Calculated properties

[r²SCAN] Tb5Mg24 (I-43m): interband ε_2 at 0.5 eV = 125, interband ε_2 at 0.75 eV = 77, interband ε_2 at 1 eV = 42, interband ε_2 at 1.25 eV = 34, interband ε_2 at 1.5 eV = 30, interband ε_2 at 2 eV = 16
[r2SCAN+rVV10] Ba3Pd2Bi4 (C2/m): interband ε_2 at 3 eV = 10, interband ε_2 at 5 eV = 6.8
[r2SCAN+rVV10] SnY₅Se₅ (C2/m, no. 12): interband ε_2 at 0.5 eV = 4.3, interband ε_2 at 0.75 eV = 3.1, interband ε_2 at 1 eV = 2.7, interband ε_2 at 1.25 eV = 2.2, interband ε_2 at 1.5 eV = 4.7, interband ε_2 at 2 eV = 5.8
[r²SCAN] Ni2RuCu (P4/mmm): interband ε_2 at 0.5 eV = 131, interband ε_2 at 0.75 eV = 101, interband ε_2 at 1 eV = 73, interband ε_2 at 1.25 eV = 58, interband ε_2 at 1.5 eV = 53, interband ε_2 at 2 eV = 30
[r²SCAN] AlGa₆Zn₂ (R3, no. 146): interband ε_2 at 3 eV = 8.3, interband ε_2 at 5 eV = 2.2
[r²SCAN] AgZnGa2 (C2/c): interband ε_2 at 0.5 eV = 124, interband ε_2 at 0.75 eV = 92, interband ε_2 at 1 eV = 61, interband ε_2 at 1.25 eV = 53, interband ε_2 at 1.5 eV = 47, interband ε_2 at 2 eV = 30
[r²SCAN] TaHfAs (Pnma, no. 62): interband ε_2 at 0.5 eV = 68, interband ε_2 at 0.75 eV = 41, interband ε_2 at 1 eV = 31, interband ε_2 at 1.25 eV = 27, interband ε_2 at 1.5 eV = 24, interband ε_2 at 2 eV = 23
[r²SCAN] Au₂Ag₃Pt₂ (C2/m, no. 12): interband ε_2 at 3 eV = 11, interband ε_2 at 5 eV = 4.8
[r²SCAN] Ni₄TaTi (P4/mmm, no. 123): interband ε_2 at 0.5 eV = 39, interband ε_2 at 0.75 eV = 21, interband ε_2 at 1 eV = 12, interband ε_2 at 1.25 eV = 15, interband ε_2 at 1.5 eV = 15, interband ε_2 at 2 eV = 16
[r²SCAN] Pt₂PdAgO₆ (Cmmm, no. 65): interband ε_2 at 3 eV = 8.3, interband ε_2 at 5 eV = 4.7
[r²SCAN] SnGa₂Pd₈ (Immm, no. 71): interband ε_2 at 3 eV = 8.8, interband ε_2 at 5 eV = 5.5
[r²SCAN] Mg₄LaGe₂ (P4₂/mnm, no. 136): interband ε_2 at 3 eV = 15, interband ε_2 at 5 eV = 6.2
[r²SCAN] AlCoMn₂ (F-43m, no. 216): interband ε_2 at 3 eV = 23, interband ε_2 at 5 eV = 7.2
[r²SCAN] Hf3Ir2Si3 (Cmcm): interband ε_2 at 0.5 eV = 40, interband ε_2 at 0.75 eV = 25, interband ε_2 at 1 eV = 16, interband ε_2 at 1.25 eV = 18, interband ε_2 at 1.5 eV = 16, interband ε_2 at 2 eV = 17
[r²SCAN] Zn₇CuBa₂ (P-4m2, no. 115): interband ε_2 at 3 eV = 6.7, interband ε_2 at 5 eV = 4.1
[r²SCAN] LaCu2Zn (R-3m): interband ε_2 at 3 eV = 8.3, interband ε_2 at 5 eV = 7.5